Computed values

monoclinic Mo₄S₅Se₃ in Pm, No. 6, Pm order with 25% unlike pairs / SevenNet-l3i5+D3(BJ) (machine-learned potential) / E_rel (reference: Pm ordering, 50% unlike pairs) 3.403 meV atom⁻¹
monoclinic Sn₄S₅Se₃ in Pm, No. 6, Pm order with 46% unlike pairs / HSEsol (remark: doubtful: it includes the strain energy of another functional's geometry) / E_rel (reference: Pm ordering, 50% unlike pairs) 0.151 meV atom⁻¹